DFT results

Compound	Space group	Theory	Result
V$_{5}$Al$_{3}$	No. 139	DFT-r2SCAN	spectral reflectance R(λ) at 450 nm 56 %; spectral reflectance R(λ) at 550 nm 54 %; spectral reflectance R(λ) at 633 nm 55 %; spectral reflectance R(λ) at 650 nm 55 %
MgNbB$_{4}$	No. 71	DFT-r2SCAN	colour parameter L* 75; color coordinate a* 0.00; b* 5; C* (CIELAB color) 5